Computed values

At the r²SCAN+rVV10 level, triclinic Fr₃Pu₂Cl₈ in P1̄ shows a magnetic moment at the Pu site of 5.08 Bohr magnetons.
According to r2SCAN, tetragonal Rh₃CuGa₄ in I4/mmm has a Ga 4p orbital occupancy per atom of 2.2 and a Ga 4p-band center vs. E_F (occupied states) of -4.66 eV.